Calculated properties

We ran r2SCAN+rVV10 on Y4FeRuNi2 (space group I4/mmm) (under biaxial strain of -1.5% in the (110) plane) and found that its cell volume per atom is 18 Å3/atom.